Na2ErWO4(PO4) (Ibca)
functional: hybrid DFT (HSE06)
remark: 4f levels left out
calculated E<sub>g</sub>^dir: 6.48 eV
calculated electronic band gap E<sub>g</sub> with SOC included: 6.43 eV
calculated smallest same-k valence-to-conduction gap with SOC: 6.43 eV

Dy2Co7B3 (P6/mmm)
functional: DFT (r2SCAN)
n(Dy 5d) per atom summed over filled states: 2.3
dysprosium 5d band centre (filled states only, Fermi level at zero): -2.92 eV
n(Co 3d) per atom summed over filled states: 7.8
cobalt 3d band centre (filled states only, Fermi level at zero): -2.42 eV
n(B 2p) per atom summed over filled states: 2.7
boron 2p band centre (filled states only, Fermi level at zero): -4.06 eV

Al<sub>3</sub>SiSr<sub>4</sub> (Pmm2, no. 25)
functional: DFT (r2SCAN)
Sr 4d projected DOS at the Fermi level (states/eV per Sr atom): 0.56
Al 3p projected DOS at the Fermi level (states/eV per Al atom): 0.84
Si 3p projected DOS at the Fermi level (states/eV per Si atom): 0.30

C<sub>10</sub>H<sub>8</sub>I<sub>3</sub>N<sub>2</sub>Sb (P-1, no. 2)
functional: r2SCAN+rVV10
bulk elastic modulus: 16 GPa